Q: What does r2SCAN give for CoP2U (P4/nmm)?
A: The density of states within about 0.2 eV of the Fermi level is 0.731 states/eV per atom, the spin polarisation near the Fermi level is 68.20 % and the largest spin moment on one atom is 2.033 μB.

Q: What does HSE06 give for the (100) surface of BaZn2AlSn (I4mm) (9.2 Å film)?
A: The density of states within about 0.2 eV of the Fermi level is 0.387 states/eV per atom.

Q: What does WC give for the (110) surface of Hf3Zn2 (P4/mmm) (4.6 Å film)?
A: The density of states within about 0.2 eV of the Fermi level is 1.159 states/eV per atom.

Task: estimate the HSE06 result for the (110) face of Mo3Ta5 (P4/mmm) (9.1 Å film).
Answer: density of states within about 0.2 eV of the Fermi level 0.573 states/eV per atom

Q: What does r2SCAN+rVV10 give for the (110) face of FeMn2Ni2Pd (P4mm) (3.9 Å film)?
A: The density of states within about 0.2 eV of the Fermi level is 0.642 states/eV per atom and the largest spin moment on one atom is 4.228 μB.

Task: estimate the r2SCAN result for the (11-20) surface of Sc4RhInGa2 (R-3m) (9.5 Å film).
Answer: density of states within about 0.2 eV of the Fermi level 0.679 states/eV per atom

Q: What does PBEsol give for the (0001) surface of Sc4IrNi2 (R-3m) (7.2 Å film)?
A: The density of states within about 0.2 eV of the Fermi level is 0.633 states/eV per atom.

Q: What does r2SCAN give for the (10-10) surface of Zr2NiP2 (P63/mmc) (9.7 Å film)?
A: The density of states within about 0.2 eV of the Fermi level is 0.392 states/eV per atom.

Q: What does r2SCAN give for the (010) surface of Ca2PdCuAl4 (Amm2) (10.4 Å film)?
A: The density of states within about 0.2 eV of the Fermi level is 0.475 states/eV per atom.

Q: What does HSE06 give for the (11-20) face of Al2NiPtTi2 (P-6m2) (4.3 Å film)?
A: The density of states within about 0.2 eV of the Fermi level is 0.742 states/eV per atom.

Task: estimate the MGGAC result for PuRu (Pm-3m) (remark: doubtful).
Answer: density of states within about 0.2 eV of the Fermi level 0.648 states/eV per atom, mean Fermi velocity 2.849 10⁵ m/s, spin polarisation near the Fermi level 27.67 % and largest spin moment on one atom 4.539 μB

Q: What does HSE06 give for the (100) face of GeHfNi (Pnma) (6.4 Å film)?
A: The density of states within about 0.2 eV of the Fermi level is 0.294 states/eV per atom.

Q: What does rMS-RPBEl give for the (110) face of NbRh3Ti2 (P4/mmm) (6.2 Å film)?
A: The density of states within about 0.2 eV of the Fermi level is 0.792 states/eV per atom.

Task: estimate the rMS-RPBEl result for MnNiSn (P63/mmc).
Answer: density of states within about 0.2 eV of the Fermi level 0.597 states/eV per atom, spin polarisation near the Fermi level -51.98 % and largest spin moment on one atom 3.679 μB

Task: estimate the HSE06 result for AlGa2Ni3 (P4/mmm).
Answer: density of states within about 0.2 eV of the Fermi level 0.299 states/eV per atom

Task: estimate the r2SCAN+SOC result for the (10-10) face of PtSrZn (P-62m) (12.5 Å film).
Answer: density of states within about 0.2 eV of the Fermi level 0.308 states/eV per atom

Q: What does optB86b-vdW give for the (101) surface of Ni4AgAl5 (P4/mmm) (11.3 Å film)?
A: The density of states within about 0.2 eV of the Fermi level is 0.448 states/eV per atom.

Q: What does HISS give for the (11-20) face of Ga2SrYZn2 (P-3m1) (6.7 Å film)?
A: The density of states within about 0.2 eV of the Fermi level is 0.601 states/eV per atom.

Q: What does r2SCAN give for ordered PdIn0.75Al0.25 (P4/mmm)?
A: The density of states within about 0.2 eV of the Fermi level is 0.309 states/eV per atom.

Task: estimate the PBEsol result for the (0001) face of MoPd2 (R-3m) (13.5 Å film).
Answer: density of states within about 0.2 eV of the Fermi level 1.085 states/eV per atom

Task: estimate the optB86b-vdW result for Ge2ScY (Pmc2_1).
Answer: density of states within about 0.2 eV of the Fermi level 0.491 states/eV per atom

Task: estimate the MS-PBEl result for the (001) face of Au3Yb (Pmmn) (5.2 Å film) (remark: doubtful: the cells may differ in a second way, such as a distortion that only some of them made, so their differences needn't come from the stated change).
Answer: density of states within about 0.2 eV of the Fermi level 0.217 states/eV per atom

Q: What does LDA give for Hf4IrRu3 (I4/mmm)?
A: The density of states within about 0.2 eV of the Fermi level is 0.581 states/eV per atom.

Task: estimate the r2SCAN result for a (100) film of CoPt2Rh6 (about 11 Å thick (on the ordered crystal's own axes)).
Answer: density of states within about 0.2 eV of the Fermi level 1.236 states/eV per atom, spin polarisation near the Fermi level -2.98 % and largest spin moment on one atom 2.317 μB